Computed values

gaseous Ir(C2H4)(CO), name: carbonyl(ethylene)iridium; ωB97X-D3(BJ); center-to-ligand d_min(Ir–C) 1.886 Å; longest Ir–C distance from the central atom to a ligand 2.192 Å; C-Ir-C2H4 angle 165 degrees
gaseous IrCp(C2H4)⁺, doublet, cation of: (cyclopentadienyl)(ethylene)iridium; ωB97X-D3(BJ); center-to-ligand d_min(Ir–C) 2.112 Å; longest Ir–C distance from the central atom to a ligand 2.239 Å; C2H4-Ir-Cp angle 141 degrees
gaseous Ir(C5Me5)(C2H4)2, name: bis(ethylene)(pentamethylcyclopentadienyl)iridium; ωB97X-D3(BJ); center-to-ligand d_min(Ir–C) 2.095 Å; longest Ir–C distance from the central atom to a ligand 2.254 Å; C2H4-Ir-C2H4 angle 95 degrees; smallest C2H4-Ir-C5Me5 angle 132 degrees; largest C2H4-Ir-C5Me5 angle 133 degrees
gaseous Ir(CH2CHCHCH2)Cp; PBE0-D3(BJ); shortest Ir–C(ligand) distance from the central Ir 2.107 Å; longest Ir–C distance, centre to ligand 2.249 Å; net atomic charge of the central Ir (IAO analysis) 0.78 e; QTAIM charge on the central Ir atom 0.56 e
gaseous IrCp(CO)(NH3)⁻, doublet, in loosely held pieces, anion of: ammine(carbonyl)(cyclopentadienyl)iridium; ωB97X-D3(BJ); shortest iridium–carbon distance 1.801 Å; Ir-N internuclear distance 3.727 Å
gaseous Ir(C2H4)2Cp; PBE0-D3(BJ); shortest Ir–C(ligand) distance from the central Ir 2.103 Å; longest Ir–C distance, centre to ligand 2.258 Å; net atomic charge of the central Ir (IAO analysis) 0.87 e; QTAIM charge on the central Ir atom 0.60 e
gaseous IrCp(OH2)⁺, doublet, cation of: aqua(cyclopentadienyl)iridium; ωB97X-D3(BJ); center-to-ligand d_min(Ir–C) 2.087 Å; longest Ir–C distance from the central atom to a ligand 2.254 Å; Ir-O internuclear distance 2.110 Å; angle between the Ir–Cp centroid vector and the Ir–O bond 150 deg
gaseous IrCp(CO)(N2)⁻, doublet, in loosely held pieces, anion of: carbonyl(cyclopentadienyl)(dinitrogen)iridium; ωB97X-D3(BJ); shortest iridium–carbon distance 1.801 Å; shortest iridium–nitrogen distance 4.060 Å
gaseous IrCp(CO)2⁺, doublet, cation of: dicarbonyl(cyclopentadienyl)iridium; ωB97X-D3(BJ); center-to-ligand d_min(Ir–C) 1.932 Å; longest Ir–C distance from the central atom to a ligand 2.251 Å; θ_C-Ir-C 94 deg; ∠(C–Ir–Cp)_min 130 deg; widest C-Ir-Cp bond angle 131 deg
gaseous IrCp(C2H4), name: (cyclopentadienyl)(ethylene)iridium; ωB97X-D3(BJ); center-to-ligand d_min(Ir–C) 2.064 Å; longest Ir–C distance from the central atom to a ligand 2.257 Å; C2H4-Ir-Cp angle 155 degrees
gaseous Ir(CO)3(NO)⁻, doublet, anion of: tricarbonyl(nitrosyl)iridium; ωB97X-D3(BJ); center-to-ligand d_min(Ir–C) 1.896 Å; longest Ir–C distance from the central atom to a ligand 1.910 Å; Ir-N internuclear distance 1.975 Å; smallest C–Ir–C valence angle 100 deg; maximum C-Ir-C angle 127 deg; minimum C-Ir-N angle 101 deg
gaseous Ir(EtCp)(C2H4)2; PBE0-D3(BJ); shortest centre–ligand Ir–C bond length 2.099 Å; longest Ir–C distance from central atom to ligand 2.281 Å; central Ir atomic charge from intrinsic atomic orbitals 0.87 e; q_Bader(Ir), central atom 0.60 e
gaseous IrCp(SMe2), name: (cyclopentadienyl)(dimethyl sulfide)iridium; ωB97X-D3(BJ) (remark: a ground state's spin is unsure); center-to-ligand d_min(Ir–C) 2.142 Å; longest Ir–C distance from the central atom to a ligand 2.250 Å; Ir-S internuclear distance 2.086 Å; angle between the Ir–Cp centroid vector and the Ir–S bond 178 deg
gaseous IrCp(PMe3)⁺, doublet, cation of: (cyclopentadienyl)(trimethylphosphine)iridium; ωB97X-D3(BJ); center-to-ligand d_min(Ir–C) 2.105 Å; longest Ir–C distance from the central atom to a ligand 2.256 Å; Ir-P internuclear distance 2.289 Å; angle between the Ir–Cp centroid vector and the Ir–P bond 135 deg
gaseous Ir(chd)⁺, singlet, cation of: (1,3-cyclohexadiene)iridium; ωB97X-D3(BJ); center-to-ligand d_min(Ir–C) 2.060 Å; longest Ir–C distance from the central atom to a ligand 2.077 Å
gaseous Ir(allyl)(CO)⁺, doublet, cation of: (allyl)(carbonyl)iridium; ωB97X-D3(BJ); center-to-ligand d_min(Ir–C) 1.951 Å; longest Ir–C distance from the central atom to a ligand 2.236 Å; C-Ir-allyl angle 140 degrees
gaseous Ir(EtCp)(CO), name: carbonyl(ethylcyclopentadienyl)iridium; ωB97X-D3(BJ) (remark: a ground state's spin is unsure); center-to-ligand d_min(Ir–C) 1.865 Å; longest Ir–C distance from the central atom to a ligand 2.267 Å; C-Ir-EtCp angle 140 degrees
gaseous IrCp(CNMe)⁺, doublet, cation of: (cyclopentadienyl)(methyl isocyanide)iridium; ωB97X-D3(BJ); center-to-ligand d_min(Ir–C) 1.969 Å; longest Ir–C distance from the central atom to a ligand 2.237 Å; C–Ir–Cp(centroid) angle 136 deg
gaseous Ir(allyl)(CO)3⁺, doublet, cation of: (allyl)tricarbonyliridium; ωB97X-D3(BJ); center-to-ligand d_min(Ir–C) 1.974 Å; longest Ir–C distance from the central atom to a ligand 2.219 Å; smallest C–Ir–C valence angle 97 deg; maximum C-Ir-C angle 98 deg; smallest C-Ir-allyl angle 100 degrees; largest C-Ir-allyl angle 128 degrees
gaseous Ir(chd), name: (1,3-cyclohexadiene)iridium; ωB97X-D3(BJ); center-to-ligand d_min(Ir–C) 2.035 Å; longest Ir–C distance from the central atom to a ligand 2.176 Å
gaseous Ir(MeCp)(C4H6), C4H6: butadiene; PBE0-D3(BJ); shortest centre–ligand Ir–C bond length 2.108 Å; longest Ir–C distance from central atom to ligand 2.242 Å; central Ir atomic charge from intrinsic atomic orbitals 0.78 e; q_Bader(Ir), central atom 0.56 e
gaseous Ir(C5Me5)⁺, doublet, cation of: (pentamethylcyclopentadienyl)iridium; ωB97X-D3(BJ); center-to-ligand d_min(Ir–C) 2.087 Å; longest Ir–C distance from the central atom to a ligand 2.246 Å